Re7Os2Pt [Amm2] was studied in r2SCAN, where its formation energy from the elements equals -0.12 eV atom⁻¹.
Within r2SCAN+rVV10, MgIn2Cl6 [R3] is found to have a V/N of 26.2 A^3/atom.
Within r2SCAN, CsGaSb4 [Pnma] is found to have a G-modulus of 16 GPa and a Young's modulus of 39 GPa.
CdGa2O4 [R3m] was studied in PBEsol, where its V/N equals 11.5 A^3/atom.
Within HSE06, Mg4Al2Te7 [P21] is found to have a theoretical band gap of 2.91 eV.
Within PBEsol, LiMgCuGa [F-43m] is found to have a B0 of 70 GPa.
Within r2SCAN+rVV10, SnSbTe [P3m1] is found to have a formation energy from the elements of -0.17 eV atom⁻¹.
Within r2SCAN, BaLaNbVO6 [P-421m] is found to have a principal plasma energy ratio ħω_p,mid/ħω_p,max of 1, a planar-surface αs of 71 %, a T_vis (daylight, 200 nm thick film) of 10 %, a −ε′/ε″ (555 nm) of 0.00, a reflectivity at 555 nm of 9 % and a difference in %R between polarizations (λ = 555 nm) of 1 points.
Within r2SCAN, Sc3C4(110) [P4/mcc] is found to have a work function of 3.16 eV.
Within r2SCAN+rVV10, Si8BC8P [P3m1] is found to have a κ-weighted median phonon MFP (r2SCAN, BTE, 300 K) of 485.8 nm and a fractional four-phonon contribution to the inverse lifetime of heat-carrying phonons at 300 K from Boltzmann transport theory at the r2SCAN level of 1.3 %.
AlRhO3 [R3m] was studied in r2SCAN, where its formation energy from the elements equals -2.10 eV atom⁻¹.
Within Boltzmann equation in PET-MAD, on a structure that the potential relaxed and DFT didn't, Cs3CuSiTe3Se [Cm] (temperature: 300) is found to have a directionally averaged lattice contribution to the thermal conductivity at 300 K (MLFF + BTE) of 0.34 W/mK, a κph at 300 K along the most thermally conductive direction, from the BTE using a machine learning potential (MLP) of 0.45 W/mK, a phonon thermal conductivity κph in the direction where it is lowest, from the Boltzmann equation with an ML potential at 300 K of 0.26 W/mK, a MLIP-based Boltzmann-transport lattice thermal conductivity anisotropy (highest/lowest direction) at 300 K of 1.73, an isotropic average of κl at 300 K in the absence of isotopic disorder (MLFF-based Boltzmann transport calculation) of 0.34 W/mK and an avg. phonon linewidth/frequency (300 K, BTE, ML potential) of 5.19 %.
Ag3Ga3W2O12 [Ia-3d] (temperature: 300) was studied in r2SCAN+U, where its κL along c at 300 K (r2SCAN+U, phonon BTE) equals 1.64 W/mK.
CaSmFeO4 [Aem2] was studied in r2SCAN+U, where its V/N equals 12.6 A^3/atom.
Within r2SCAN, Gd8Sc8W7TeO48 [P1] is found to have an energy relative to competing phases of 22 meV atom⁻¹.
Within HSE06 with spin-orbit coupling where it matters, at 300 K, delafossite AgScO2 [R-3m] (carriers: holes) is found to have a HSE06 hole DOS mass of 4.29 m₀.